Within r2SCAN+SOC, W (P63/mmc) is found to have a density of states within about 0.2 eV of the Fermi energy of 0.817 states/eV per atom, an average v_F of 4.913 10⁵ m/s and an energy relative to the Pm-3n phase of 445.6 meV per atom.
LaNiO2 (P4/mmm) (uniaxially strained by +1.6% along [001]) was studied in PBEsol+SOC, where its density of states within about 0.2 eV of the Fermi energy equals 0.322 states/eV per atom, its largest local spin magnetic moment μ_spin equals 0.105 μB and its magnitude of the largest atomic orbital magnetic moment equals 0.020 μB.
Within r2SCAN meta-GGA, La4Pb2O (I4/mmm) (remark: doubtful: the average over energy may be far from the value at the Fermi level itself, and can even change the other way) is found to have a density of states within about 0.2 eV of the Fermi energy of 1.174 states/eV per atom.
Within HSE06 hybrid DFT, Ca2In6SiGe (Amm2) is found to have a density of states within about 0.2 eV of the Fermi energy of 0.271 states/eV per atom.
Within DFT (PBEsol), Hf5C4O (Immm) is found to have a density of states within about 0.2 eV of the Fermi energy of 0.185 states/eV per atom, a G_Hill of 181.5 GPa, a Hill-averaged Young's modulus of 435.4 GPa, a Poisson's ratio (Voigt–Reuss–Hill average) of 0.200, an aggregate compressional wave velocity V_P of 6.080 km s⁻¹ and a speed of sound (shear waves, polycrystal) of 3.725 km s⁻¹.
Within SCAN, LaPtGaN (P4/nmm) (uniaxially strained by -1.2% along [100]) is found to have a density of states within about 0.2 eV of the Fermi energy of 0.296 states/eV per atom.
SbAl4PAs4 (Imm2) (at 6 GPa) was studied in mBEEF, where its density of states within about 0.2 eV of the Fermi energy equals 0.262 states/eV per atom.
Ag5Zn3 (P2/m) was studied in r2SCAN+rVV10, where its density of states within about 0.2 eV of the Fermi energy equals 0.231 states/eV per atom.
Within r2SCAN meta-GGA, MoCo2IrSi5 (Cm) is found to have a density of states within about 0.2 eV of the Fermi energy of 0.303 states/eV per atom.
Sr2Zn3Al5 (P-4m2) was studied in DFT (PBEsol) (remark: doubtful), where its density of states within about 0.2 eV of the Fermi energy equals 0.345 states/eV per atom.
D019 Ti3In (P63/mmc) (+1% (0001) biaxial strain, out-of-plane dimension fixed) was studied in SOGGA11, where its density of states within about 0.2 eV of the Fermi energy equals 1.084 states/eV per atom, its E(ε) − E(0) equals 1.594 meV per atom and its half-trace of the in-plane stress tensor (compression negative) equals 2.189 GPa.
SrCoZnGa2 (P4/mmm) was studied in TM, where its density of states within about 0.2 eV of the Fermi energy equals 0.719 states/eV per atom.
RuPd3Ge2Si2 (P4mm) was studied in MGGAC, where its density of states within about 0.2 eV of the Fermi energy equals 0.177 states/eV per atom, its spin polarization ratio near the Fermi energy equals 12.11 % and its largest local spin magnetic moment μ_spin equals 0.649 μB.
Within rMS-RPBEl, AuSO4 (gold(II) sulfate) (I-4) (remark: doubtful: it relaxed to a cell whose proportions differ from the given one's by over 8%) is found to have a density of states within about 0.2 eV of the Fermi energy of 0.690 states/eV per atom.
NbPt3 (I4/mmm) was studied in DFT (PBEsol), where its density of states within about 0.2 eV of the Fermi energy equals 0.515 states/eV per atom and its average v_F equals 4.681 10⁵ m/s.
Sc2BC2 (I4/mmm) was studied in r2SCAN meta-GGA, where its density of states within about 0.2 eV of the Fermi energy equals 0.353 states/eV per atom.
Within AM05+SOC, Ni3Si (trinickel silicide) (Fm-3m) is found to have a density of states within about 0.2 eV of the Fermi energy of 0.662 states/eV per atom.
Within r2SCAN+SOC, SrPdSb (P63/mmc) is found to have a density of states within about 0.2 eV of the Fermi energy of 0.830 states/eV per atom.
PtNiCu3Al5 (P4mm) was studied in r2SCAN-L, where its density of states within about 0.2 eV of the Fermi energy equals 0.230 states/eV per atom.
Within r2SCAN meta-GGA, Ti3Sn (Pm-3m) ([110]–[001] shear strain: +2.25%) is found to have a density of states within about 0.2 eV of the Fermi energy of 1.223 states/eV per atom, an E(ε) − E(0) of 2.786 meV per atom and a tangential stress of 2.192 GPa.
Within HSE06 hybrid DFT, ZrSb (P213) is found to have a density of states within about 0.2 eV of the Fermi energy of 0.329 states/eV per atom, a G_Hill of 67.54 GPa, a Hill-averaged Young's modulus of 169.6 GPa, a C11 of 230.4 GPa, a C12 of 58.25 GPa and a C44 of 57.41 GPa.
Within vdW-DF-C09, LaPdInGa2 (Imm2) is found to have a density of states within about 0.2 eV of the Fermi energy of 0.477 states/eV per atom.
CoNi2Al (P4/mmm) was studied in PBEsol+SOC, where its density of states within about 0.2 eV of the Fermi energy equals 1.066 states/eV per atom, its largest local spin magnetic moment μ_spin equals 1.134 μB and its magnitude of the largest atomic orbital magnetic moment equals 0.085 μB.
Within DFT-LDA, Ru2O3 (ruthenium(III) oxide) (C2/m) is found to have a density of states within about 0.2 eV of the Fermi energy of 0.495 states/eV per atom.
Within r2SCAN meta-GGA, CrWTiHf2N5 (Imm2) is found to have a density of states within about 0.2 eV of the Fermi energy of 0.379 states/eV per atom, a spin polarization ratio near the Fermi energy of -15.94 % and a largest local spin magnetic moment μ_spin of 2.587 μB.
Within r2SCAN+rVV10, Y2Ni3InGe4 (P-4m2) (remark: doubtful) is found to have a density of states within about 0.2 eV of the Fermi energy of 0.309 states/eV per atom.
BaAgZn2 (R-3m) was studied in LDA+SOC, where its density of states within about 0.2 eV of the Fermi energy equals 0.658 states/eV per atom and its average v_F equals 5.205 10⁵ m/s.
Within r2SCAN meta-GGA, NiWP2 (P63/mmc) is found to have a density of states within about 0.2 eV of the Fermi energy of 0.237 states/eV per atom, a G_Hill of 122.7 GPa, a Hill-averaged Young's modulus of 306.7 GPa, a C11 of 335.8 GPa, a C12 of 130.7 GPa and a C13 of 133.4 GPa.
Within HSE12s+SOC, VNi4Si5 (P3m1) is found to have a density of states within about 0.2 eV of the Fermi energy of 0.360 states/eV per atom.
MgTaCu4 (F-43m) (+1.5% isotropic strain within the (001) plane) was studied in rSCAN, where its density of states within about 0.2 eV of the Fermi energy equals 0.646 states/eV per atom.
Sr2InBi5 (I4/mmm) (started as I4/mmm) was studied in rVV10, where its density of states within about 0.2 eV of the Fermi energy equals 0.588 states/eV per atom.
Within r2SCAN+SOC, VWB4 (Pmmm) (-1% uniaxial strain along [100]) is found to have a density of states within about 0.2 eV of the Fermi energy of 0.424 states/eV per atom, an E(ε) − E(0) of 1.487 meV per atom and a σ (uniaxial, tension positive) of -5.809 GPa.